1. GeSiCSn in P3m1, neutral Si vacancy (V(Si)) (next to 1 C), 32-atom cell: PBE0 (remark: doubtful: the moment doesn't fit the electron count, so bands are partly filled on this k-mesh) calculated gap between filled and empty levels 0.000 eV, net spin moment of the cell 1.5 μB, largest spin moment on one atom 0.399 μB
2. LiNa2N3O6 in Imm2: HSE06@PBE calculated band gap 4.13 eV